DFT results

## CoPt₅Ni₂ in I4/mmm, no. 139
GGA-PBEsol results
formation energy from the elements: -0.1 eV/atom

## Sr2HgO2Br2 in C2/m
WC results
formation energy from the elements: -2.2 eV/atom

## BeCdSi₂Bi₄ in I-4, no. 82
GGA-PBEsol results
formation energy from the elements: 0.3 eV/atom

## Na₂CdPb in F-43m, no. 216
r2SCAN+rVV10 results
formation energy from the elements: -0.2 eV/atom

## Ag2HgSiTe4 in Pmn21
LDA results
remark: doubtful: it includes the strain energy of another functional's geometry
formation energy from the elements: 0.0 eV/atom

## Nb₂WB₆ in R-3m, no. 166
rSCAN results
formation energy from the elements: -0.5 eV/atom

## ZrAgCu₄ in F-43m, no. 216
LDA results
formation energy from the elements: -0.2 eV/atom

## Au3Cu2In in P-6m2
GGA-PBEsol results
formation energy from the elements: 0.1 eV/atom

## orthorhombic PbO
SevenNet-l3i5 (machine-learned potential) results
remark: doubtful: it includes the strain energy of another functional's geometry
formation energy from the elements: -1.1 eV/atom
experiment: formation enthalpy -217.3 kJ/mol, or -1.126 eV/atom (massicot (yellow), 298.15 K)

## RhPt₅ in C2/m, no. 12
r2SCAN+SOC results
formation energy from the elements: 0.0 eV/atom

## Fr₂RbH₃ in I4/mmm, no. 139
r²SCAN results
formation energy from the elements: -0.2 eV/atom

## Ta₂V₃Cu in R-3m, no. 166
GGA-PBEsol results
formation energy from the elements: 0.0 eV/atom